Relaxed structures from a DFT study of Si on B's site in BN (F-43m)

They can include metastable forms and reference structures, such as a clean host or a free molecule. Learned potentials proposed many of the starting structures, and made any amorphous part.

A periodic cell (B107N108Si, charge -1), relaxed in HSE06:
216
Lattice="0 10.8294 0 -10.8294 0 0 0 0 10.8294" pbc="T T T"
B -1.789 5.41 0.004
B -3.612 7.217 0.006
B -0.007 7.22 0.008
B -1.807 9.015 0.005
B -3.862 3.871 0.28
N -4.464 2.538 0.845
N -6.45 4.599 0.816
N -9.927 0.897 0.9
N -6.325 0.884 0.897
N -2.684 0.872 0.897
N -8.133 2.704 0.897
N -0.896 2.7 0.898
N -9.929 4.513 0.901
N -2.631 4.514 0.9
N -8.151 6.343 0.9
N -4.563 6.334 0.863
N -0.896 6.322 0.908
N -9.931 8.129 0.904
N -6.326 8.126 0.901
N -2.71 8.117 0.908
N -8.127 9.924 0.901
N -4.513 9.92 0.901
N -0.896 9.919 0.903
B -3.862 5.134 1.544
Si -5.33 3.689 1.725
B -3.574 1.748 1.794
B -7.238 1.786 1.801
B -0.004 1.804 1.797
B -9.035 3.611 1.803
B -1.79 3.614 1.8
B -0.007 5.419 1.808
B -7.272 5.451 1.801
B -9.041 7.233 1.807
B -5.411 7.222 1.805
B -1.816 7.208 1.844
B -7.223 9.024 1.804
B -3.607 9.014 1.807
B 0.001 9.027 1.81
B -9.03 10.826 1.804
B -5.414 10.818 1.804
B -1.795 10.817 1.799
N -8.129 0.895 2.706
N -4.508 0.887 2.713
N -0.9 0.9 2.707
N -9.928 2.707 2.707
N -6.364 2.672 2.742
N -2.707 2.708 2.706
N -8.133 4.518 2.711
N -0.896 4.517 2.714
N -9.929 6.323 2.713
N -6.32 6.32 2.712
N -8.125 8.126 2.71
N -4.51 8.12 2.709
N -0.883 8.142 2.715
N -9.923 9.931 2.709
N -6.318 9.923 2.709
N -2.703 9.922 2.711
N -2.642 6.391 2.782
N -4.464 4.57 2.877
B -10.827 0.002 3.61
B -9.029 1.806 3.609
B -5.41 1.789 3.626
B -1.802 1.805 3.609
B -7.238 3.614 3.629
B -0.004 3.618 3.61
B -9.034 5.421 3.616
B -1.811 5.454 3.605
B -7.221 7.224 3.614
B -3.57 7.216 3.607
B -0.001 7.227 3.618
B -9.024 9.028 3.612
B -5.408 9.019 3.61
B -1.797 9.025 3.617
B -7.219 10.826 3.61
B -3.605 10.819 3.614
B -3.574 3.62 3.666
B -5.405 5.454 3.671
N -9.924 0.903 4.511
N -6.316 0.896 4.519
N -2.704 0.9 4.514
N -8.129 2.709 4.52
N -4.508 2.701 4.528
N -0.9 2.707 4.514
N -9.927 4.515 4.518
N -6.325 4.518 4.53
N -2.684 4.518 4.542
N -8.124 6.32 4.517
N -4.508 6.343 4.546
N -0.882 6.325 4.535
N -9.921 8.128 4.518
N -6.317 8.125 4.516
N -2.7 8.143 4.536
N -8.12 9.929 4.513
N -4.51 9.924 4.517
N -0.895 9.932 4.516
B -9.023 0.001 5.413
B -10.827 1.805 5.413
B -7.219 1.805 5.418
B -3.605 1.8 5.425
B -9.03 3.611 5.418
B -5.414 3.611 5.426
B -1.795 3.615 5.427
B -7.226 5.418 5.424
B -3.602 5.422 5.428
B 0.001 5.421 5.422
B -9.026 7.224 5.418
B -5.407 7.232 5.427
B -1.798 7.225 5.42
B -10.826 9.027 5.417
B -7.218 9.027 5.414
B -3.6 9.027 5.421
B -5.41 10.825 5.418
B -1.799 10.828 5.416
N -8.12 0.901 6.315
N -4.51 0.898 6.32
N -0.895 0.899 6.312
N -9.923 2.706 6.313
N -6.318 2.706 6.32
N -2.703 2.704 6.322
N -8.127 4.513 6.32
N -4.513 4.513 6.323
N -0.896 4.512 6.325
N -9.925 6.32 6.322
N -6.321 6.322 6.322
N -2.703 6.32 6.327
N -8.122 8.126 6.316
N -4.511 8.129 6.325
N -0.897 8.125 6.324
N -9.923 9.928 6.316
N -6.316 9.928 6.316
N -2.702 9.926 6.318
B -7.218 0 7.217
B -9.024 1.802 7.216
B -5.408 1.805 7.225
B -1.797 1.798 7.219
B -7.223 3.61 7.219
B -3.607 3.608 7.229
B 0.001 3.604 7.217
B -9.032 5.416 7.218
B -5.416 5.417 7.221
B -1.807 5.409 7.229
B -7.223 7.224 7.216
B -3.608 7.221 7.223
B -0.001 7.219 7.223
B -9.025 9.025 7.218
B -5.412 9.027 7.217
B -1.801 9.023 7.221
B -10.826 10.827 7.217
B -3.6 10.823 7.217
N -9.921 0.897 8.116
N -6.317 0.898 8.119
N -2.7 0.878 8.101
N -8.125 2.704 8.118
N -4.51 2.705 8.123
N -0.882 2.7 8.102
N -9.931 4.511 8.115
N -6.326 4.513 8.118
N -2.71 4.507 8.126
N -8.134 6.322 8.112
N -4.516 6.322 8.12
N -0.904 6.315 8.125
N -9.928 8.122 8.122
N -6.322 8.131 8.113
N -2.705 8.12 8.124
N -8.122 9.927 8.118
N -4.511 9.919 8.115
N -0.897 9.92 8.119
B -7.221 1.8 9.019
B -3.57 1.807 9.027
B -0.001 1.796 9.016
B -9.041 3.608 9.011
B -5.411 3.609 9.022
B -1.816 3.571 9.036
B -7.24 5.423 9.004
B -3.613 5.408 9.027
B -0.007 5.407 9.024
B -9.033 7.222 9.022
B -5.423 7.234 9.009
B -1.807 7.214 9.03
B -7.223 9.027 9.02
B -3.608 9.021 9.023
B -0.001 9.021 9.025
B -9.026 10.826 9.02
B -5.407 10.817 9.012
B -1.798 10.823 9.019
N -8.124 0.898 9.923
N -4.508 0.869 9.9
N -0.882 0.879 9.919
N -2.642 2.633 9.853
N -9.929 2.702 9.921
N -6.32 2.702 9.924
N -8.151 4.514 9.901
N -0.896 4.506 9.922
N -4.563 4.551 9.91
N -9.934 6.32 9.924
N -2.709 6.312 9.931
N -6.361 6.356 9.888
N -8.134 8.131 9.922
N -4.516 8.123 9.922
N -0.904 8.119 9.928
N -9.925 9.922 9.924
N -6.321 9.922 9.922
N -2.703 9.917 9.923
B -5.405 1.743 10.79
B -9.034 1.799 10.823
B -1.811 1.81 10.79
B -7.272 3.613 10.793
B -0.007 3.606 10.825
B -9.043 5.42 10.824
B -5.478 5.48 10.764
B -7.24 7.24 10.82
B -9.032 9.026 10.828
B -5.416 9.022 10.827
B -7.226 10.82 10.826
B -3.602 10.816 10.822
B 0.001 10.822 10.823

A periodic cell (B107N108Si, charge +1), relaxed in HSE06:
216
Lattice="0 10.8294 0 -10.8294 0 0 0 0 10.8294" pbc="T T T"
B -7.21 0 0
B -3.62 0 0
Si 0 0 0
B -5.415 1.808 0
B -1.844 1.844 0.003
B -7.209 3.62 -0.001
B -3.62 3.62 0
B 0 3.62 0
B -9.021 5.415 0
B -5.415 5.415 0
B -1.808 5.415 0
B -7.209 7.209 0
B -3.62 7.209 -0.001
B 0 7.21 0
B -8.985 8.985 0.003
B -5.415 9.021 0
N -6.316 0.903 0.903
N -2.713 0.904 0.904
N -8.107 2.723 0.904
N -4.515 2.71 0.904
N -0.905 2.712 0.904
N -9.926 4.513 0.903
N -6.314 4.515 0.903
N -2.71 4.514 0.904
N -8.12 6.315 0.904
N -4.516 6.314 0.903
N -0.903 6.316 0.903
N -9.925 8.117 0.904
N -6.315 8.119 0.904
N -2.723 8.106 0.904
N -8.117 9.925 0.904
N -4.514 9.926 0.903
N -9.857 0.972 0.972
N -0.972 9.857 0.972
B -5.415 0 1.808
B -1.845 0.003 1.844
B -7.209 1.81 1.809
B -3.618 1.811 1.811
B -0.003 1.844 1.844
B -9.02 3.621 1.809
B -5.414 3.613 1.807
B -1.811 3.618 1.811
B -7.216 5.415 1.807
B -3.613 5.414 1.807
B 0 5.415 1.808
B -9.018 7.211 1.811
B -5.415 7.216 1.807
B -1.81 7.209 1.809
B -10.827 8.985 1.844
B -7.211 9.018 1.811
B -3.621 9.02 1.809
B -8.985 10.826 1.844
N -8.107 0.904 2.723
N -4.515 0.903 2.71
N -0.905 0.904 2.712
N -9.926 2.723 2.723
N -6.315 2.709 2.709
N -2.71 2.709 2.709
N -8.12 4.514 2.709
N -4.513 4.513 2.709
N -0.904 4.514 2.71
N -9.926 6.315 2.71
N -6.317 6.316 2.709
N -2.71 6.315 2.709
N -8.12 8.12 2.709
N -4.515 8.12 2.709
N -0.904 8.106 2.723
N -9.925 9.925 2.712
N -6.315 9.926 2.71
N -2.723 9.925 2.723
B -7.209 -0.001 3.62
B -3.62 0 3.62
B 0 0 3.619
B -9.02 1.81 3.621
B -5.414 1.807 3.613
B -1.811 1.811 3.618
B -7.217 3.612 3.612
B -3.613 3.613 3.612
B 0 3.62 3.62
B -9.022 5.415 3.613
B -5.415 5.415 3.611
B -1.807 5.414 3.613
B -7.217 7.217 3.612
B -3.612 7.217 3.612
B 0.001 7.209 3.62
B -9.018 9.018 3.618
B -5.415 9.022 3.613
B -1.81 9.02 3.621
N -9.926 0.903 4.513
N -6.314 0.903 4.515
N -2.71 0.903 4.514
N -8.12 2.709 4.514
N -4.513 2.709 4.513
N -0.904 2.71 4.514
N -9.926 4.515 4.515
N -6.317 4.513 4.513
N -2.709 4.513 4.513
N -8.121 6.316 4.513
N -4.513 6.316 4.513
N -0.903 6.314 4.515
N -9.926 8.119 4.514
N -6.317 8.121 4.513
N -2.71 8.12 4.514
N -8.12 9.926 4.514
N -4.516 9.926 4.515
N -0.903 9.926 4.513
B -9.021 0 5.414
B -5.415 0 5.414
B -1.808 0 5.414
B -7.216 1.807 5.415
B -3.613 1.807 5.414
B 0 1.808 5.414
B -9.022 3.613 5.415
B -5.415 3.611 5.414
B -1.807 3.613 5.414
B -7.218 5.415 5.414
B -3.611 5.415 5.414
B 0 5.415 5.414
B -9.022 7.216 5.414
B -5.415 7.218 5.414
B -1.807 7.216 5.415
B -7.216 9.022 5.414
B -3.613 9.022 5.415
B 0 9.021 5.414
N -8.12 0.903 6.315
N -4.516 0.903 6.314
N -0.903 0.903 6.316
N -9.926 2.71 6.315
N -6.317 2.709 6.316
N -2.71 2.709 6.315
N -8.121 4.513 6.316
N -4.513 4.513 6.317
N -0.903 4.515 6.314
N -9.926 6.314 6.314
N -6.317 6.316 6.317
N -2.709 6.316 6.316
N -8.12 8.12 6.315
N -4.513 8.121 6.316
N -0.904 8.119 6.315
N -9.926 9.926 6.316
N -6.314 9.926 6.314
N -2.71 9.926 6.315
B -7.209 0.001 7.209
B -3.62 -0.001 7.209
B 0 0 7.21
B -9.018 1.811 7.211
B -5.415 1.807 7.216
B -1.81 1.81 7.208
B -7.217 3.613 7.216
B -3.612 3.612 7.217
B 0.001 3.62 7.209
B -9.022 5.415 7.216
B -5.415 5.415 7.218
B -1.807 5.415 7.216
B -7.217 7.217 7.217
B -3.613 7.217 7.217
B 0 7.209 7.209
B -9.02 9.02 7.208
B -5.414 9.022 7.216
B -1.811 9.018 7.211
N -9.925 0.904 8.117
N -6.315 0.903 8.119
N -2.723 0.904 8.107
N -8.12 2.709 8.12
N -4.514 2.709 8.12
N -0.904 2.723 8.107
N -9.926 4.514 8.119
N -6.317 4.513 8.121
N -2.71 4.514 8.12
N -8.12 6.315 8.12
N -4.513 6.316 8.121
N -0.904 6.315 8.119
N -9.926 8.106 8.107
N -6.315 8.12 8.12
N -2.71 8.12 8.12
N -8.107 9.926 8.107
N -4.515 9.926 8.119
N -0.904 9.925 8.117
B -8.985 0.003 8.985
B -5.415 0 9.021
B -10.826 1.844 8.985
B -7.211 1.811 9.018
B -3.621 1.81 9.02
B -9.018 3.619 9.018
B -5.415 3.613 9.022
B -1.81 3.621 9.02
B -7.216 5.415 9.022
B -3.613 5.415 9.022
B 0 5.415 9.021
B -9.02 7.209 9.02
B -5.414 7.216 9.022
B -1.811 7.211 9.018
B -7.209 9.02 9.02
B -3.618 9.018 9.018
B -0.003 8.985 8.985
B -1.844 10.826 8.985
N -8.117 0.904 9.925
N -4.514 0.903 9.926
N -0.972 0.972 9.857
N -9.925 2.712 9.925
N -6.315 2.71 9.926
N -2.723 2.723 9.926
N -8.12 4.514 9.926
N -4.516 4.515 9.926
N -0.903 4.513 9.926
N -9.926 6.316 9.926
N -6.314 6.314 9.926
N -2.71 6.315 9.926
N -8.107 8.106 9.926
N -4.515 8.119 9.926
N -0.905 8.117 9.925
N -9.857 9.857 9.857
N -6.316 9.926 9.926
N -2.713 9.925 9.925
B -8.985 1.844 10.826
B -1.845 8.985 10.826

A periodic cell (B107N108Si, charge +1), relaxed in HSE06:
216
Lattice="0 10.8294 0 -10.8294 0 0 0 0 10.8294" pbc="T T T"
N -4.442 2.638 0.832
N -6.386 4.582 0.832
N -9.929 0.9 0.9
N -6.319 0.897 0.899
N -2.691 0.887 0.9
N -8.127 2.705 0.899
N -0.901 2.707 0.9
N -9.928 4.513 0.901
N -2.702 4.514 0.899
N -8.137 6.333 0.9
N -4.51 6.322 0.899
N -0.9 6.32 0.9
N -9.93 8.125 0.901
N -6.317 8.123 0.9
N -2.704 8.125 0.9
N -8.124 9.925 0.9
N -4.511 9.926 0.9
N -0.899 9.924 0.901
B -7.259 1.765 1.801
B -3.57 1.765 1.807
B 0.001 1.802 1.804
B -9.034 3.61 1.804
Si -5.414 3.61 1.804
B -1.794 3.61 1.804
B 0.001 5.418 1.804
B -7.259 5.454 1.807
B -3.57 5.455 1.801
B -9.035 7.23 1.804
B -5.414 7.23 1.804
B -1.794 7.23 1.803
B -7.222 9.025 1.804
B -3.606 9.025 1.804
B 0.001 9.025 1.804
B -9.035 10.819 1.803
B -5.414 10.82 1.804
B -1.794 10.819 1.804
N -8.137 0.887 2.707
N -4.51 0.897 2.708
N -0.9 0.9 2.707
N -9.928 2.707 2.707
N -2.702 2.705 2.708
N -8.127 4.514 2.708
N -0.901 4.513 2.707
N -9.929 6.32 2.707
N -6.319 6.322 2.708
N -2.691 6.333 2.707
N -8.124 8.124 2.707
N -4.511 8.123 2.707
N -0.899 8.125 2.707
N -9.93 9.924 2.707
N -6.318 9.926 2.707
N -2.704 9.925 2.707
N -6.386 2.638 2.776
N -4.442 4.582 2.776
B -9.035 1.8 3.613
B -5.411 1.765 3.648
B -1.796 1.799 3.615
B -7.259 3.613 3.648
B -3.57 3.607 3.648
B 0.001 3.61 3.612
B -9.033 5.421 3.615
B -1.793 5.42 3.613
B -5.417 5.454 3.648
B -7.225 7.229 3.615
B -3.604 7.231 3.613
B 0.001 7.223 3.611
B -9.027 9.025 3.611
B -5.414 9.025 3.612
B -1.801 9.025 3.611
B -7.224 10.819 3.613
B -3.603 10.821 3.615
B 0 10.826 3.611
N -9.929 0.9 4.513
N -6.318 0.887 4.527
N -2.705 0.9 4.513
N -8.137 2.706 4.527
N -4.51 2.705 4.516
N -0.9 2.706 4.514
N -9.929 4.513 4.514
N -6.319 4.514 4.516
N -2.691 4.514 4.527
N -8.124 6.319 4.513
N -4.511 6.333 4.527
N -0.9 6.319 4.513
N -9.927 8.123 4.512
N -6.318 8.124 4.514
N -2.705 8.124 4.513
N -8.124 9.925 4.513
N -4.511 9.925 4.514
N -0.901 9.926 4.512
B -7.224 1.8 5.424
B -3.603 1.799 5.422
B 0 1.803 5.417
B -9.035 3.611 5.424
B -5.414 3.61 5.423
B -1.794 3.609 5.424
B -7.225 5.421 5.422
B -3.604 5.42 5.424
B 0.001 5.417 5.417
B -9.027 7.223 5.416
B -5.415 7.23 5.424
B -1.802 7.222 5.416
B -7.221 9.025 5.417
B -3.607 9.025 5.417
B 0.001 9.025 5.415
B -9.026 10.827 5.416
B -5.414 10.819 5.424
B -1.801 10.827 5.416
N -8.124 0.9 6.318
N -4.511 0.9 6.318
N -0.901 0.901 6.317
N -9.93 2.707 6.319
N -6.318 2.707 6.317
N -2.704 2.706 6.318
N -8.124 4.514 6.318
N -4.511 4.513 6.317
N -0.899 4.513 6.319
N -9.927 6.319 6.317
N -6.318 6.32 6.318
N -2.705 6.319 6.318
N -8.123 8.123 6.317
N -4.511 8.125 6.319
N -0.901 8.123 6.316
N -9.927 9.927 6.317
N -6.317 9.924 6.319
N -2.705 9.926 6.317
B -9.027 1.803 7.218
B -5.414 1.802 7.218
B -1.801 1.803 7.218
B -7.222 3.61 7.218
B -3.606 3.61 7.218
B 0.001 3.61 7.218
B -9.027 5.417 7.218
B -5.414 5.418 7.218
B -1.801 5.417 7.218
B -7.221 7.223 7.218
B -3.607 7.223 7.218
B 0.001 7.221 7.218
B -9.026 9.025 7.218
B -5.414 9.025 7.218
B -1.803 9.025 7.218
B -7.221 10.826 7.218
B -3.607 10.826 7.218
B 0.001 10.828 7.218
N -9.927 0.901 8.12
N -6.318 0.9 8.119
N -2.705 0.9 8.119
N -8.124 2.706 8.119
N -4.511 2.707 8.12
N -0.899 2.707 8.118
N -9.93 4.513 8.118
N -6.317 4.513 8.12
N -2.704 4.514 8.119
N -8.124 6.319 8.119
N -4.511 6.32 8.119
N -0.901 6.319 8.12
N -9.927 8.123 8.12
N -6.317 8.125 8.118
N -2.705 8.123 8.12
N -8.123 9.926 8.12
N -4.511 9.924 8.118
N -0.901 9.927 8.12
B -7.225 1.799 9.014
B -3.604 1.8 9.012
B 0.001 1.803 9.02
B -9.035 3.609 9.013
B -5.414 3.61 9.013
B -1.794 3.611 9.013
B -7.224 5.42 9.012
B -3.603 5.421 9.014
B 0 5.417 9.02
B -9.026 7.222 9.021
B -5.414 7.23 9.013
B -1.801 7.223 9.02
B -7.221 9.025 9.02
B -3.607 9.025 9.02
B 0.001 9.025 9.022
B -9.027 10.827 9.02
B -5.415 10.819 9.013
B -1.802 10.827 9.021
N -8.124 0.9 9.924
N -4.511 0.887 9.91
N -0.9 0.9 9.924
N -9.929 2.706 9.923
N -6.319 2.705 9.921
N -2.691 2.706 9.91
N -8.137 4.514 9.91
N -4.51 4.514 9.921
N -0.9 4.514 9.923
N -9.929 6.319 9.924
N -6.318 6.333 9.91
N -2.705 6.319 9.924
N -8.124 8.124 9.924
N -4.511 8.125 9.923
N -0.901 8.123 9.924
N -9.927 9.926 9.924
N -6.318 9.925 9.923
N -2.705 9.925 9.924
B -9.033 1.799 10.822
B -5.417 1.765 10.789
B -1.793 1.8 10.823
B -7.259 3.607 10.789
B -3.57 3.613 10.788
B 0.001 3.61 10.825
B -9.035 5.42 10.823
B -1.795 5.421 10.822
B -5.411 5.455 10.788
B -7.224 7.231 10.823
B -3.603 7.229 10.822
B 0 7.223 10.826
B -9.027 9.025 10.826
B -5.414 9.025 10.825
B -1.801 9.025 10.826
B -7.225 10.821 10.822
B -3.604 10.819 10.823
B 0.001 10.826 10.826

A periodic cell (B107N108Si, net moment 1 μB), relaxed in HSE06:
216
Lattice="0 10.8294 0 -10.8294 0 0 0 0 10.8294" pbc="T T T"
N -4.443 2.617 0.83
N -6.409 4.584 0.83
N -9.932 0.899 0.901
N -6.322 0.894 0.899
N -2.691 0.883 0.9
N -8.132 2.704 0.899
N -0.903 2.705 0.901
N -9.931 4.513 0.901
N -2.701 4.511 0.902
N -8.143 6.336 0.9
N -4.515 6.325 0.902
N -0.903 6.32 0.901
N -9.933 8.126 0.901
N -6.321 8.123 0.901
N -2.706 8.124 0.901
N -8.127 9.924 0.901
N -4.513 9.924 0.901
N -0.901 9.922 0.901
B -7.257 1.769 1.797
B -3.578 1.758 1.801
B -0.004 1.801 1.803
B -9.034 3.611 1.802
Si -5.393 3.633 1.781
B -1.796 3.611 1.802
B -7.269 5.449 1.801
B -3.585 5.441 1.798
B -0.005 5.416 1.803
B -9.036 7.232 1.803
B -5.415 7.231 1.802
B -1.797 7.23 1.804
B -7.226 9.022 1.803
B -3.61 9.021 1.803
B -0.003 9.023 1.803
B -9.034 10.822 1.803
B -5.415 10.822 1.802
B -1.795 10.82 1.803
N -8.138 0.889 2.708
N -4.512 0.894 2.71
N -0.902 0.899 2.708
N -9.931 2.706 2.707
N -2.705 2.704 2.709
N -8.132 4.514 2.71
N -0.903 4.513 2.709
N -9.932 6.32 2.708
N -6.322 6.321 2.709
N -2.694 6.332 2.709
N -8.127 8.124 2.708
N -4.514 8.123 2.709
N -0.901 8.125 2.708
N -9.932 9.924 2.707
N -6.32 9.925 2.707
N -2.706 9.924 2.708
N -6.379 2.647 2.765
N -4.442 4.584 2.796
B -9.034 1.8 3.613
B -5.41 1.769 3.643
B -1.799 1.799 3.614
B -7.257 3.616 3.643
B -0.004 3.611 3.612
B -9.033 5.419 3.615
B -1.795 5.418 3.615
B -7.228 7.228 3.614
B -3.608 7.231 3.615
B -0.003 7.224 3.611
B -9.028 9.023 3.611
B -5.415 9.022 3.612
B -1.803 9.024 3.611
B -7.226 10.822 3.613
B -3.608 10.823 3.615
B -0.003 10.828 3.611
B -3.578 3.613 3.655
B -5.414 5.449 3.655
N -9.931 0.9 4.513
N -6.32 0.889 4.524
N -2.707 0.9 4.514
N -8.137 2.706 4.524
N -4.512 2.704 4.519
N -0.902 2.706 4.514
N -9.932 4.513 4.514
N -6.322 4.514 4.519
N -2.691 4.514 4.53
N -8.127 6.319 4.514
N -4.512 6.336 4.53
N -0.902 6.32 4.515
N -9.929 8.123 4.513
N -6.321 8.124 4.514
N -2.706 8.124 4.515
N -8.126 9.925 4.513
N -4.513 9.924 4.514
N -0.904 9.926 4.513
B -9.027 -0.001 5.414
B -7.226 1.8 5.421
B -3.608 1.798 5.42
B -0.003 1.802 5.415
B -9.034 3.611 5.421
B -5.415 3.611 5.421
B -1.795 3.611 5.423
B -7.228 5.418 5.42
B -3.608 5.418 5.423
B -0.003 5.416 5.416
B -9.028 7.223 5.415
B -5.416 7.232 5.423
B -1.804 7.222 5.416
B -7.224 9.023 5.415
B -3.61 9.023 5.416
B -0.002 9.024 5.414
B -5.415 10.822 5.421
B -1.804 10.828 5.415
N -8.126 0.9 6.318
N -4.513 0.899 6.319
N -0.904 0.901 6.317
N -9.932 2.706 6.319
N -6.32 2.706 6.318
N -2.707 2.705 6.319
N -8.127 4.513 6.319
N -4.513 4.513 6.319
N -0.901 4.513 6.321
N -9.93 6.318 6.317
N -6.321 6.32 6.319
N -2.707 6.319 6.32
N -8.126 8.123 6.317
N -4.514 8.126 6.321
N -0.904 8.122 6.317
N -9.929 9.926 6.317
N -6.32 9.924 6.319
N -2.708 9.926 6.317
B -0.002 -0.001 7.219
B -9.028 1.802 7.219
B -5.415 1.801 7.22
B -1.803 1.802 7.219
B -7.225 3.611 7.22
B -3.611 3.611 7.221
B -0.003 3.61 7.219
B -9.029 5.416 7.219
B -5.416 5.416 7.221
B -1.803 5.415 7.221
B -7.224 7.223 7.219
B -3.611 7.223 7.221
B -0.003 7.221 7.22
B -9.027 9.024 7.219
B -5.416 9.023 7.219
B -1.805 9.023 7.22
B -7.224 10.828 7.219
B -3.61 10.827 7.219
N -9.929 0.901 8.12
N -6.321 0.899 8.119
N -2.706 0.899 8.119
N -8.127 2.706 8.119
N -4.514 2.705 8.12
N -0.901 2.706 8.118
N -9.933 4.513 8.117
N -6.321 4.513 8.12
N -2.707 4.512 8.119
N -8.127 6.32 8.119
N -4.514 6.32 8.119
N -0.905 6.318 8.121
N -9.93 8.122 8.121
N -6.32 8.125 8.118
N -2.708 8.122 8.121
N -8.126 9.926 8.12
N -4.514 9.922 8.117
N -0.904 9.926 8.121
B -7.227 1.799 9.016
B -3.608 1.799 9.012
B -0.003 1.802 9.02
B -9.036 3.611 9.012
B -5.415 3.611 9.013
B -1.797 3.609 9.014
B -7.228 5.418 9.012
B -3.61 5.416 9.015
B -0.005 5.415 9.02
B -9.028 7.222 9.021
B -5.417 7.229 9.014
B -1.806 7.221 9.022
B -7.224 9.024 9.02
B -3.611 9.022 9.02
B -0.003 9.023 9.022
B -9.028 10.828 9.021
B -5.416 10.82 9.012
B -1.804 10.827 9.021
N -8.127 0.9 9.924
N -4.512 0.883 9.907
N -0.902 0.899 9.923
N -9.932 2.705 9.923
N -6.322 2.705 9.922
N -2.694 2.704 9.911
N -8.143 4.514 9.907
N -4.515 4.511 9.918
N -0.903 4.512 9.923
N -9.933 6.319 9.924
N -6.322 6.332 9.911
N -2.709 6.317 9.926
N -8.127 8.124 9.923
N -4.514 8.124 9.923
N -0.905 8.122 9.925
N -9.93 9.926 9.925
N -6.321 9.924 9.923
N -2.707 9.923 9.924
B -9.033 1.798 10.824
B -5.414 1.758 10.794
B -1.795 1.798 10.825
B -7.269 3.612 10.794
B -3.586 3.615 10.802
B -0.005 3.611 10.827
B -9.036 5.418 10.825
B -5.411 5.441 10.802
B -1.797 5.416 10.827
B -7.228 7.231 10.825
B -3.61 7.229 10.827
B -0.005 7.223 10.828
B -9.029 9.023 10.827
B -5.416 9.021 10.827
B -1.803 9.022 10.828
B -7.229 10.823 10.824
B -3.608 10.82 10.825
B -0.003 10.827 10.827
